DFT results

Formula & System & Theory & Remark & Result \\
\hline
ScF3(100) at its fivefold site & ligand transfer F* + AlCl(CH3)2 → Cl* + AlF(CH3)2, which hands Cl to a top Sc atom (originally bonded to 5 F; already with 1 Cl in place of as many F), 1.62 nm² cell & rev-vdW-DF2//r2SCAN+rVV10 & r2SCAN+rVV10 missed its lab check on barriers; a higher saddle may lie on the way; a lower path may exist; a more strongly bound state lies off this path; other bonds change too; the saddle covers only part of the step; the saddle may be that of another motion & overall barrier including desorption (largest rise from any state to a later one) 2.10 eV \\
hydroxylated wurtzite ZnO(0001) with 5.6 bridging OH/nm² & reaction OH* + HCOOH → O2CH* + H2O (surface group's replacement), surface supercell of 1.08 nm² & rev-vdW-DF2//r2SCAN+rVV10 & not checked against measurements; no saddle was found; the polar slab has an unscreened field; the product isn't quite the equation's & overall energy barrier including desorption (largest rise from any state to a later one) 1.06 eV \\
inward hopping of B atoms at the stepped (211) facet of Ir & B areal density 1.4 nm⁻², initial state: most stable surface site, final state: most stable subsurface site no deeper than 2.15 Å & r2SCAN+rVV10 on rescaled rev-vdW-DF2 geometries & not checked against measurements; the saddle leads to a state with a displaced host atom & overall activation energy (no ZPE) 1.84 eV \\
Ru(10-10) with 1.1×10¹⁴ Cl/cm² on its terrace & etch step *RuCl + *Cl → RuCl2(g) (the Ru is an adatom, and takes Cl from the terrace), cell area 0.92 nm² & rev-vdW-DF2//r2SCAN+rVV10 & not checked against measurements; its electronic state is in doubt; r2SCAN+rVV10's magnetism here may be an artefact; the open-shell product is less sure; the saddle may be that of another motion & overall barrier including desorption (largest rise from any state to a later one) 6.36 eV \\
outward diffusion of F at the Pd(111) surface & 1.7 F atoms/nm², from its most stable site 2.15 to 4.3 Å deep to that on the surface & r2SCAN+rVV10 on rescaled rev-vdW-DF2 geometries & not checked against measurements; a host atom moved far off its site; the saddle leads to a state with a displaced host atom & overall activation energy (no ZPE) 0.86 eV \\
hydroxylated m-HfO2(-111) with 2.3 terminal and 2.3 bridging OH groups per nm² & reaction O-H* + HfCl4 → O-HfCl3* + HCl (first ligand exchange), surface supercell of 1.31 nm² & RPBE//r2SCAN+rVV10 & r2SCAN+rVV10 missed its lab check on barriers & overall energy barrier including desorption (largest rise from any state to a later one) 0.94 eV \\
hydroxylated α-Al2O3(0001), with 15.3 bridging OH per nm² & reaction O-H* + Ta(NtBu)(NEt2)3 → O-Ta(NtBu)(NEt2)2* + HNEt2 (first ligand exchange), 1.37 nm² cell & ωB97M-V//r2SCAN+rVV10 & r2SCAN+rVV10 missed its lab check on barriers; includes a rearrangement after desorption & overall energy barrier including desorption (largest rise from any state to a later one) 1.05 eV \\
amorphous InGaZnO4 surface with an OH density of 6.9 nm⁻² & etch step *Zn + *OH + HF(g) → *Zn-F + H2O(g) (HF turning OH into H2O, with its F going to Zn), cell area 1.16 nm² & r2SCAN+rVV10 & not checked against measurements; a better way to the gas may need less; one patch of a glass that a learned potential made; the saddle covers only part of the step; the surface is metastable, as it has a lower form & overall barrier including desorption (largest rise from any state to a later one) 1.57 eV \\
(01-12) surface of α-AlF3 at its pentacoordinate site & ligand transfer F* + Ga(NMe2)3 → NMe2* + GaF(NMe2)2, which hands NMe2 to a top Al atom (originally bonded to 5 F), cell area 1.92 nm² & rev-vdW-DF2//r2SCAN+rVV10 & r2SCAN+rVV10 missed its lab check on barriers; a higher saddle may lie on the way; a lower path may exist; other bonds change too; the saddle may be that of another motion & overall barrier including desorption (largest rise from any state to a later one) 3.49 eV \\
(101) surface of α-cristobalite SiO2 with 4.9 Q³ silanols per nm² & reaction O-Al(OiPr)2* + H2O → O-Al(OH)(OiPr)* + iPrOH (co-reactant's ligand exchange; following O-H* + Al(OiPr)3 → O-Al(OiPr)2* + iPrOH; the grafted Al is bonded to one O and one OH of the surface), simulation cell of area 1.63 nm² & r2SCAN+rVV10 & this method missed its lab check on barriers; the path ends above the lowest product, and the step's own rise may be far lower & overall energy barrier including desorption (largest rise from any state to a subsequent one) 2.27 eV \\
Ta(110) with 3.3×10¹⁴ Cl/cm² on its terrace & etch step *TaOCl + *Cl → TaOCl2(g) (the Ta is an adatom, and takes Cl from the terrace), cell area 1.23 nm² & r2SCAN+rVV10 & not checked against measurements; a higher saddle may lie on the way; the open-shell product is less sure & overall barrier including desorption (largest rise from any state to a later one) 5.62 eV \\